First-principles data

According to r²SCAN, Sc5P3 (scandium phosphide) (No. 193) has a shear modulus of 73 GPa and a Young's modulus of 177 GPa.